Calculated properties

GeSnSTe (space group P4/mmm)
functional: PET-MAD-S 1.6 (machine-learned potential)
remark: without LO-TO splitting
highest Γ-point phonon frequency: 118 cm^-1

Ag5F4Cl (space group I4/m)
functional: PET-MAD-S 1.6 (machine-learned potential)
remark: without LO-TO splitting
highest Γ-point phonon frequency: 267 cm^-1

Ag2SrCaMg2Si2N6 (space group C2)
functional: MACE-MPA-0+D3(BJ) (machine-learned potential)
remark: without LO-TO splitting
highest Γ-point phonon frequency: 833 cm^-1

Na8AgAuBr6 (space group Immm)
functional: PET-OMAD-S (machine-learned potential)
remark: without LO-TO splitting
highest Γ-point phonon frequency: 198 cm^-1

LaAuPb (space group P6_3mc)
functional: DFT-r2SCAN
remark: without LO-TO splitting
highest Γ-point phonon frequency: 137 cm^-1

In2CoNiSn2 (space group R3m)
functional: MACE-MPA-0 (machine-learned potential)
remark: without LO-TO splitting
highest Γ-point phonon frequency: 188 cm^-1

Zr8C4S (space group P-4m2)
functional: SevenNet-l3i5 (machine-learned potential)
remark: without LO-TO splitting
highest Γ-point phonon frequency: 613 cm^-1

Eu2In6Cd (space group P-3m1)
functional: DFT-PBEsol
remark: without LO-TO splitting
highest Γ-point phonon frequency: 168 cm^-1